Crystal & Symmetry & Case & Method & Remark & Result \\
\hline
CuPt-ordered Ga0.5Al0.5As & - & ε = +3.6% along [0001], all other strain components zero & PET-OMAD-S (machine-learned potential) & without LO-TO splitting & top optical phonon 336 cm⁻¹ \\
In3Ga3PAs5 & Pmm2 & +1.5% uniaxial strain parallel to [001] & r2SCAN & - & lattice constant a 4.114 Å; lattice constant b 12.32 Å; lattice constant c 5.965 Å; density 5.269 g/cm³; mean distance to the nearest neighbour 2.491 Å; shortest distance from Ga to its first shell of neighbours 2.401 Å \\
Pb2TiSnO6 & Fm-3m & - & SevenNet-l3i5 (machine-learned potential) & - & lowest optical phonon at the zone centre (negative if imaginary) -108.2 cm⁻¹ \\
Ta3VO10 & Pm & external pressure of 3 GPa & WC & - & hole mass (harmonic mean over directions) 2.127 m_e \\
Cs2LiIrC6N6 & Fm-3m & - & PBEsol & - & lowest optical phonon at the zone centre (negative if imaginary) -57.01 cm⁻¹; mean electronic relative permittivity 2.735; long-wavelength refractive index (mean over directions) 1.654; birefringence (extraordinary less ordinary index) 0.000 \\
Ge2ZrTiO6 & R3m & +2.4% uniaxial strain along [0001] & PBEsol & - & lattice constant a 5.606 Å; lattice constant c 14.60 Å; density 4.767 g/cm³; mean distance to the nearest neighbour 1.943 Å; shortest distance from Zr to its first shell of neighbours 1.983 Å; longest distance from Zr to its first shell of neighbours 2.248 Å \\
PbSnPAs & R3m & - & PET-MAD-S 1.6+D3(BJ) (machine-learned potential) & - & energy of formation -0.02 eV per atom \\
ordered W0.5Mo0.5 & Ama2 & under biaxial strain of +1.6% in the (010) plane, other dimensions fixed & EAM (force field) & - & energy relative to the unstrained cell 17.05 meV/atom; mean in-plane stress, positive in tension 10.13 GPa \\